Calculated properties

Within ωB97X-D3(BJ), gaseous Mo(O)EtCl (name: chloro(ethyl)oxomolybdenum) (remark: a ground state's spin is unsure) is found to have a net Hirshfeld charge on the Mo atom of 0.58 e, a net Hirshfeld charge on the O atom of -0.32 e, a Hirshfeld charge of the ethyl ligand of -0.03 e and a net Hirshfeld charge on the Cl atom of -0.24 e.
gaseous Mo(C4H6)(CO)4⁺ (doublet, cation of: (butadiene)tetracarbonylmolybdenum) was studied in ωB97X-D3(BJ), where its net Hirshfeld charge on the Mo atom equals 0.39 e, its Hirshfeld charge on the butadiene ligand equals 0.23 e, its minimum Hirshfeld charge on a single CO ligand equals 0.08 e, its most positive Hirshfeld charge on a single CO ligand equals 0.12 e, its integrated spin density on the Mo atom (Hirshfeld partitioning) equals 0.72 and its Hirshfeld spin population on the butadiene ligand equals 0.02.
Within ωB97X-D3(BJ), gaseous MoMe3⁻ (quintet, anion of: trimethylmolybdenum) (remark: a ground state's spin is unsure) is found to have a net Hirshfeld charge on the Mo atom of 0.29 e, a minimum Hirshfeld partial charge on any one CH3 ligand of -0.47 e, a highest signed partial charge on one Me ligand (Hirshfeld partitioning) of -0.40 e, an integrated spin density on the Mo atom (Hirshfeld partitioning) of 3.62, a lowest methyl ligand spin population (Hirshfeld) of 0.12 and a Hirshfeld spin pop. per CH3 ligand (max) of 0.13.
Within ωB97X-D3(BJ), gaseous MoCl5(NH2)⁺ (doublet, rearranged, cation of: amidopentachloromolybdenum) is found to have a net Hirshfeld charge on the Mo atom of 0.73 e, a lowest Hirshfeld partial charge on any Cl atom of -0.04 e, a max. Hirshfeld charge on one Cl atom of 0.13 e, an integrated spin density on the Mo atom (Hirshfeld partitioning) of 0.84, a lowest Hirshfeld atomic spin density among the Cl atoms of 0.00 and a highest Hirshfeld-partitioned spin population at a single Cl center of 0.08.
Within ωB97X-D3(BJ), gaseous MoOBr2 (name: dibromooxomolybdenum) is found to have a net Hirshfeld charge on the Mo atom of 0.67 e, a net Hirshfeld charge on the O atom of -0.28 e, a partial charge per Br atom (Hirshfeld) of -0.20 e, an integrated spin density on the Mo atom (Hirshfeld partitioning) of 1.85, an integrated spin density on the O atom (Hirshfeld partitioning) of -0.06 and a Hirshfeld ρ_s per Br atom of 0.10.
Within ωB97X-D3(BJ), gaseous Mo(NtBu)2Br2⁻ (doublet, anion of: dibromobis(tert-butylimido)molybdenum) is found to have a net Hirshfeld charge on the Mo atom of 0.54 e, a least positive Hirshfeld charge on one tert-butylimido ligand of -0.39 e, a most positive Hirshfeld charge on one tert-butylimido ligand of -0.36 e, a partial charge per Br atom (Hirshfeld) of -0.40 e, an integrated spin density on the Mo atom (Hirshfeld partitioning) of 0.83 and a lowest Hirshfeld spin population on one tert-butylimido ligand of 0.00.
gaseous MoCl3(NMe2)⁺ (doublet, cation of: trichloro(dimethylamido)molybdenum) was studied in ωB97X-D3(BJ), where its net Hirshfeld charge on the Mo atom equals 0.77 e, its lowest Hirshfeld partial charge on any Cl atom equals -0.04 e, its max. Hirshfeld charge on one Cl atom equals -0.01 e, its Hirshfeld (stockholder) charge on the dimethylamido moiety equals 0.33 e, its integrated spin density on the Mo atom (Hirshfeld partitioning) equals 0.83 and its lowest Hirshfeld atomic spin density among the Cl atoms equals 0.06.
gaseous Mo(cod)(CO)4 (name: tetracarbonyl(1,5-cyclooctadiene)molybdenum) was studied in ωB97X-D3(BJ), where its net Hirshfeld charge on the Mo atom equals 0.24 e, its Hirshfeld charge on the 1,5-cyclooctadiene ligand equals 0.05 e, its minimum Hirshfeld charge on a single CO ligand equals -0.11 e and its most positive Hirshfeld charge on a single CO ligand equals -0.04 e.
Within ωB97X-D3(BJ), gaseous MoO2(NH2)2⁻ (doublet, anion of: diamidodioxomolybdenum) is found to have a net Hirshfeld charge on the Mo atom of 0.67 e, a partial charge per O atom (Hirshfeld) of -0.53 e, a net Hirshfeld charge per NH₂ group of -0.31 e, an integrated spin density on the Mo atom (Hirshfeld partitioning) of 0.81, a Hirshfeld ρ_s per O atom of 0.04 and a Hirshfeld spin population per amido ligand of 0.06.
Within ωB97X-D3(BJ), gaseous MoF⁻ (quintet, anion of: molybdenum monofluoride) (remark: a ground state's spin is unsure) is found to have a net Hirshfeld charge on the Mo atom of -0.59 e, a net Hirshfeld charge on the F atom of -0.41 e, an integrated spin density on the Mo atom (Hirshfeld partitioning) of 3.90 and an integrated spin density on the F atom (Hirshfeld partitioning) of 0.10.
gaseous MoCp(OH)2 (name: (cyclopentadienyl)dihydroxomolybdenum) was studied in ωB97X-D3(BJ) (remark: a ground state's spin is unsure), where its net Hirshfeld charge on the Mo atom equals 0.52 e, its sum of Hirshfeld atomic charges over the C5H5 ligand equals -0.07 e, its lowest net charge (Hirshfeld) on an individual hydroxido ligand equals -0.23 e, its most positive Hirshfeld fragment charge of a hydroxo (OH) ligand equals -0.22 e, its integrated spin density on the Mo atom (Hirshfeld partitioning) equals 0.78 and its Hirshfeld ρ_spin(Cp) equals 0.10.
Within ωB97X-D3(BJ), gaseous Mo(NtBu)(NMe2)⁺ (triplet, cation of: (tert-butylimido)(dimethylamido)molybdenum) (remark: a ground state's spin is unsure) is found to have a net Hirshfeld charge on the Mo atom of 0.86 e, a Hirshfeld charge on the NtBu ligand of 0.04 e, a Hirshfeld (stockholder) charge on the dimethylamido moiety of 0.10 e, an integrated spin density on the Mo atom (Hirshfeld partitioning) of 2.06, a Hirshfeld spin population of the tert-butylimido group of -0.12 and a Hirshfeld spin population on the dimethylamido ligand of 0.06.
gaseous MoO(NH2)⁻ (triplet, anion of: amidooxomolybdenum) was studied in ωB97X-D3(BJ), where its net Hirshfeld charge on the Mo atom equals -0.17 e, its net Hirshfeld charge on the O atom equals -0.51 e, its Hirshfeld charge on the NH2 ligand equals -0.32 e, its integrated spin density on the Mo atom (Hirshfeld partitioning) equals 2.00, its integrated spin density on the O atom (Hirshfeld partitioning) equals -0.02 and its sum of Hirshfeld atomic spin populations over the amido ligand equals 0.02.
gaseous MoOCl(OMe)⁻ (doublet, anion of: chloro(methoxo)oxomolybdenum) was studied in ωB97X-D3(BJ), where its net Hirshfeld charge on the Mo atom equals 0.27 e, its Hirshfeld charge q of the O atom bonded only to the central Mo equals -0.47 e, its net Hirshfeld charge on the Cl atom equals -0.41 e, its q_Hirshfeld(OMe) equals -0.39 e, its integrated spin density on the Mo atom (Hirshfeld partitioning) equals 0.92 and its Hirshfeld spin density on the terminal O of the central Mo atom equals -0.03.
Within ωB97X-D3(BJ), gaseous Mo(dmae) (name: (2-dimethylaminoethoxo)molybdenum) is found to have a net Hirshfeld charge on the Mo atom of 0.13 e, a Hirshfeld charge on the 2-dimethylaminoethoxo ligand of -0.13 e, an integrated spin density on the Mo atom (Hirshfeld partitioning) of 4.69 and a Hirshfeld spin population on the 2-dimethylaminoethoxo ligand of 0.31.
Within ωB97X-D3(BJ), gaseous Mo(PhEt) (name: (ethylbenzene)molybdenum) is found to have a net Hirshfeld charge on the Mo atom of 0.41 e and a Hirshfeld charge on the ethylbenzene ligand of -0.41 e.
Within ωB97X-D3(BJ), gaseous MoCl4(PMe3)2⁺ (doublet, cation of: tetrachlorobis(trimethylphosphine)molybdenum) is found to have a net Hirshfeld charge on the Mo atom of 0.53 e, a lowest Hirshfeld partial charge on any Cl atom of -0.14 e, a max. Hirshfeld charge on one Cl atom of -0.09 e, a Hirshfeld charge on each trimethylphosphine ligand of 0.47 e, an integrated spin density on the Mo atom (Hirshfeld partitioning) of 0.83 and a lowest Hirshfeld atomic spin density among the Cl atoms of 0.04.
Within ωB97X-D3(BJ), gaseous MoO2HCl⁺ (doublet, rearranged, cation of: chlorohydridodioxomolybdenum) is found to have a net Hirshfeld charge on the Mo atom of 1.13 e, a lowest Hirshfeld partial charge on any O atom of -0.24 e, a max. Hirshfeld charge on one O atom of -0.17 e, a net Hirshfeld charge on the H atom of 0.27 e, a net Hirshfeld charge on the Cl atom of 0.03 e and an integrated spin density on the Mo atom (Hirshfeld partitioning) of 0.93.
gaseous MoO2Cl(NH2)⁻ (doublet, anion of: amidochlorodioxomolybdenum) was studied in ωB97X-D3(BJ) (remark: a structure keeps a stray imaginary mode), where its net Hirshfeld charge on the Mo atom equals 0.66 e, its partial charge per O atom (Hirshfeld) equals -0.49 e, its net Hirshfeld charge on the Cl atom equals -0.39 e, its Hirshfeld charge on the NH2 ligand equals -0.29 e, its integrated spin density on the Mo atom (Hirshfeld partitioning) equals 0.81 and its Hirshfeld ρ_s per O atom equals 0.04.
gaseous MoF3 (name: molybdenum trifluoride) was studied in ωB97X-D3(BJ), where its net Hirshfeld charge on the Mo atom equals 0.81 e, its partial charge per F atom (Hirshfeld) equals -0.27 e, its integrated spin density on the Mo atom (Hirshfeld partitioning) equals 2.74 and its Hirshfeld ρ_s per F atom equals 0.09.
Within ωB97X-D3(BJ), gaseous Mo(allyl)(CO)2 (name: (allyl)dicarbonylmolybdenum) (remark: a ground state's spin is unsure) is found to have a net Hirshfeld charge on the Mo atom of 0.44 e, a Hirshfeld charge of the allyl group of -0.13 e, a minimum Hirshfeld charge on a single CO ligand of -0.21 e, a most positive Hirshfeld charge on a single CO ligand of -0.10 e, an integrated spin density on the Mo atom (Hirshfeld partitioning) of 0.67 and a Hirshfeld spin population on the allyl ligand of 0.10.
gaseous MoFCl3 (name: trichlorofluoromolybdenum) was studied in ωB97X-D3(BJ), where its net Hirshfeld charge on the Mo atom equals 0.71 e, its net Hirshfeld charge on the F atom equals -0.23 e, its partial charge per Cl atom (Hirshfeld) equals -0.16 e, its integrated spin density on the Mo atom (Hirshfeld partitioning) equals 1.54, its integrated spin density on the F atom (Hirshfeld partitioning) equals 0.08 and its Hirshfeld ρ_s per Cl atom equals 0.13.
Within ωB97X-D3(BJ), gaseous MoCp(CO)2(NO)⁻ (doublet, anion of: dicarbonyl(cyclopentadienyl)(nitrosyl)molybdenum) is found to have a net Hirshfeld charge on the Mo atom of 0.32 e, a sum of Hirshfeld atomic charges over the C5H5 ligand of -0.34 e, a Hirshfeld charge on each CO ligand of -0.29 e, a Hirshfeld charge on the nitrosyl ligand of -0.39 e, an integrated spin density on the Mo atom (Hirshfeld partitioning) of -0.05 and a Hirshfeld ρ_spin(Cp) of 0.04.
Within ωB97X-D3(BJ), gaseous MoF6⁺ (doublet, cation of: molybdenum hexafluoride) is found to have a net Hirshfeld charge on the Mo atom of 1.29 e, a lowest Hirshfeld partial charge on any F atom of -0.10 e, a max. Hirshfeld charge on one F atom of 0.15 e, an integrated spin density on the Mo atom (Hirshfeld partitioning) of 0.01, a lowest Hirshfeld atomic spin density among the F atoms of 0.00 and a highest Hirshfeld-partitioned spin population at a single F center of 0.99.